| Crystal | Space group | Functional | Remark | Magnetization M [μB/atom] |
|---|---|---|---|---|
| PaMnB2 | Pnma | r2SCAN meta-GGA | - | 0.00 |
| Sr2Hf(CN2)4 | Pmna | r2SCAN meta-GGA | - | 0.00 |
| SnWO4 | C2/c | r2SCAN+rVV10 | - | 0.00 |
| Ba2ZrO3F2 | I-4m2 | r2SCAN+rVV10 | - | 0.00 |
| CaZrNI3 | P21/c | r2SCAN+rVV10 | - | 0.00 |
| BaPd2Ge | Pmmn | r2SCAN meta-GGA | - | 0.00 |
| CsCuTeO3 | C2/m | r2SCAN meta-GGA | - | 0.00 |
| Rb2GeBr6 | Fm-3m | r2SCAN meta-GGA | - | 0.00 |
| NaSrLaF6 | P3 | r2SCAN meta-GGA | - | 0.00 |
| Ni5Ga3 | Cmmm | r2SCAN meta-GGA | - | 0.00 |
| Ge2SeBr2 | R-3m | r2SCAN+rVV10 | - | 0.00 |
| BeAlF5 | Cmc21 | r2SCAN+rVV10 | - | 0.00 |
| Li5AuN2 | C2/m | r2SCAN meta-GGA | - | 0.00 |
| Cs3CuPdS4 | Cmcm | r2SCAN meta-GGA | - | 0.00 |
| K2Ni3S4 | Fddd | r2SCAN meta-GGA | - | 0.00 |
| Si15C17 | I-43m | r2SCAN meta-GGA | - | 0.00 |
| KThAu2Ge2 | P-3m1 | DFT (PBEsol) | - | 0.00 |
| simple cubic bismuth | - | r2SCAN meta-GGA | - | 0.00 |
| Ti3Rh2In3 | P-62m | r2SCAN meta-GGA | - | 0.00 |
| YAlSi | Cmcm | r2SCAN meta-GGA | - | 0.00 |
| Sc2Mg3Cd3 | R3m | DFT (PBEsol) | - | 0.00 |
| YTiTaO6 | P21/c | r2SCAN meta-GGA | - | 0.00 |
| LuZrF7 | P21 | r2SCAN meta-GGA | - | 0.00 |
| CrB-type SrGe | Cmcm | r2SCAN meta-GGA | - | 0.00 |
| DyTl4 | Cmmm | r2SCAN meta-GGA | 4f moments left out | 0.00 |
| Ni3Ga4Al3 | Im-3m | r2SCAN meta-GGA | - | 0.00 |
| La4SiTe3 | I4/mmm | r2SCAN+rVV10 | - | 0.00 |
| monoclinic lutetium oxyfluoride | - | r2SCAN meta-GGA | - | 0.00 |
| lanthanum disilicide | P6/mmm | DFT (PBEsol) | - | 0.00 |
| Zn7Ga2H2Te9 | Amm2 | r2SCAN meta-GGA | - | 0.00 |
| Li2Ir | P6/mmm | r2SCAN meta-GGA | - | 0.00 |
| SnCl3 | P312 | r2SCAN+rVV10 | - | 0.00 |